Computed values

[vdW-DF-C09] trigonal In₂GaP₂As (P3m1, No. 156): cell volume per atom = 25.2 Å³/atom
[r2SCAN] tetragonal TiRhIr₂Al₈ intermetallic (P4/mmm, No. 123): cell volume per atom = 17.6 Å³/atom
[r2SCAN] tetragonal strontium gallium sulfide (SrGa₂S₄) (I422, No. 97): cell volume per atom = 23.8 Å³/atom
[PET-OMAD-S (machine-learned potential)] orthorhombic titanium gold zinc silicide (TiAuZnSi) (Pmmm, No. 47): cell volume per atom = 14.8 Å³/atom